Computed values

ZnCdC2O6 (R-3, rhombohedral) | PBEsol+D3(BJ) | energy relative to the composition-weighted average of CdCO3 and ZnCO3 in their R-3c forms -0.353 meV per atom